DFT results

We ran r2SCAN meta-GGA on the a-Al2O3/TaZn interface (remark: a learned potential made the glass; this method failed a lab check: effective work function on HfO₂) and found that its gate electrode EWF is 3.95 eV. When an ilmenite-type CaSnO3(01-12)/InN(10-10) junction, lattice match 2 is calculated with r2SCAN+rVV10, the separation work is 1.40 J m-2, the shortest nearest-neighbour distance across the interface is 2.13 Å and the interface dipole potential is -0.685 eV. When a Rb2Te(111)/SrZn2P2(0001) junction, lattice match 2 is calculated with r2SCAN+rVV10, the separation work is 0.334 J m-2, the shortest nearest-neighbour distance across the interface is 2.93 Å and the interface dipole potential is -2.25 eV. We ran r2SCAN+rVV10 on a TiAl3(112)/rhombohedral LaAlO3(10-14) junction and found that its shortest nearest-neighbour distance across the interface is 1.83 Å and its interface dipole potential is 1.06 eV. We ran r2SCAN+rVV10 on a SnSe2/phosphorene heterobilayer (remark: unreliable, as it has next to no gap) and found that its E_bind is 16.2 meV/Å², its interlayer separation is 3.44 Å and its interface dipole energy is 0.101 eV. When P63/mmc PtSn(10-10) on R3m InSe(0001) is calculated with r2SCAN+rVV10 (remark: this method failed a lab check: work of separation), the separation work is 0.310 J m-2. When a NiSi2(111)/Nd(0001) junction is calculated with r2SCAN+rVV10, the separation work is 3.60 J m-2, the shortest nearest-neighbour distance across the interface is 2.93 Å and the contact potential difference is 1.12 eV. When Fm-3m GeTe(111) on I41/amd YVO4(100) is calculated with r2SCAN+rVV10, the separation work is 0.305 J m-2, the shortest nearest-neighbour distance across the interface is 2.05 Å and the interface dipole potential is -0.0843 eV.